Q: What does rev-vdW-DF2 give for Zr2VSe6 (P-3m1)?
A: The mean density of states in a window of roughly ±0.2 eV centred on E_F is 0.352 states/eV per atom, the spin polarization around the Fermi energy is 59.50 % and the largest single-site spin moment (m_max) is 1.282 μB.

Task: estimate the r2SCAN meta-GGA result for Ga2SbPAs2 (I-4m2) (on the lattice of Ga2AlPAs2).
Answer: mean density of states in a window of roughly ±0.2 eV centred on E_F 0.422 states/eV per atom

Q: What does DFT-LDA give for Ta2TiCN2 (P-6m2)?
A: The mean density of states in a window of roughly ±0.2 eV centred on E_F is 0.680 states/eV per atom and the largest single-site spin moment (m_max) is 0.000 μB.

Task: estimate the PBE+D3(BJ) result for Cd3CuO4 (C2/m).
Answer: mean density of states in a window of roughly ±0.2 eV centred on E_F 0.252 states/eV per atom, spin polarization around the Fermi energy -88.45 % and largest single-site spin moment (m_max) 0.566 μB

Q: What does DFT-LDA give for NiPd2CoGe4 (Pm) (at a pressure of 6 GPa)?
A: The mean density of states in a window of roughly ±0.2 eV centred on E_F is 0.298 states/eV per atom.

Task: estimate the RPBE result for ordered Ta0.5Nb0.5NiAl2 (Cm) (at a pressure of 10 GPa).
Answer: mean density of states in a window of roughly ±0.2 eV centred on E_F 0.774 states/eV per atom

Task: estimate the DFT (PBEsol) result for Ge3Si2C (Imm2).
Answer: mean density of states in a window of roughly ±0.2 eV centred on E_F 0.066 states/eV per atom

Q: What does DFT (PBEsol) give for Sn4CuAuNi2 (P2/m)?
A: The mean density of states in a window of roughly ±0.2 eV centred on E_F is 0.439 states/eV per atom.

Q: What does DFT-LDA give for ordered CdSe0.5Te0.5 (R-3m)?
A: The mean density of states in a window of roughly ±0.2 eV centred on E_F is 0.343 states/eV per atom and the Fermi velocity averaged over the Fermi surface is 4.809 10⁵ m/s.

Task: estimate the DFT (PBE) result for Tl4Pt (Im-3m) (at a pressure of 3 GPa).
Answer: mean density of states in a window of roughly ±0.2 eV centred on E_F 0.593 states/eV per atom

Q: What does DFT (PBEsol) give for Cu2NiSn (Cmcm) (+1% biaxial strain in the (001) plane, other dimensions held)?
A: The mean density of states in a window of roughly ±0.2 eV centred on E_F is 0.471 states/eV per atom.

Q: What does r2SCAN meta-GGA give for Ge3Si2C3 (P3m1)?
A: The mean density of states in a window of roughly ±0.2 eV centred on E_F is 0.118 states/eV per atom.

Q: What does rev-vdW-DF2 give for SbTaP2Cl2 (P-6m2)?
A: The mean density of states in a window of roughly ±0.2 eV centred on E_F is 0.607 states/eV per atom.

Q: What does PBE+D3(BJ) give for SbNbSe4 (P-6m2)?
A: The mean density of states in a window of roughly ±0.2 eV centred on E_F is 0.729 states/eV per atom.

Task: estimate the PW91 result for double perovskite IrCaBa2O6 (remark: not the ground state; doubtful).
Answer: mean density of states in a window of roughly ±0.2 eV centred on E_F 0.269 states/eV per atom and spin polarization around the Fermi energy 27.69 %

Q: What does DFT (PBEsol) give for In2CdLi (F-43m) (remark: doubtful)?
A: The mean density of states in a window of roughly ±0.2 eV centred on E_F is 0.460 states/eV per atom and the Fermi velocity averaged over the Fermi surface is 10.06 10⁵ m/s.